{"compound": "near-interfacial V_O defect with one H atom added, a-Al2O3 on a-In3GaZn2O8", "system": "d_int = 5.2 Å (in a-Al2O3, from interface #1)", "method": "HSE06", "remark": "one site in one model; the defect moves or rebonds away from this site; a lower state of another sort isn't counted; a lower structure may be missing; the passivant doesn't stay bonded at the defect; binding against interstitial H probably comes from the glass's unlike sites, not an attraction; includes a wider rearrangement of the stack; not checked against measurements", "EB, positive when bound, relative to interstitial H 5.8 Å deep in amorphous Al2O3, EF at the centre of the amorphous In3GaZn2O8 gap [eV]": 0.57}